Simulation summary

An O atom (bonded to Mo, and to Pt of the surface) of intact adsorbed MoO2Cl2 on pristine Pt(111) (coverage = 0.94/nm2) was studied in r2SCAN+rVV10 (remark: partly dissociated, with a bond stretched by over 18%), where its oxygen–molybdenum bond length equals 1.77 angstrom, its O–Pt(surf) bond length equals 2.09 angstrom and its height h above the top non-H atom of the adsorbate-free slab equals 2.1 angstrom.